First-principles data

When the etch step (*Si)3SiF + MeOH(g) → (*Si)3Si(OCH3) + HF(g) (MeOH replacing F) on Si(111), with one F on each top Si atom (1.15 nm² cell) is calculated with HSE06-D3(BJ)//r2SCAN+rVV10 (remark: its k-points omit Γ, so the gap may be too wide), the lowest unoccupied energy level of the slab relative to vacuum after the reaction step and removal of any gaseous product is -4.95 eV.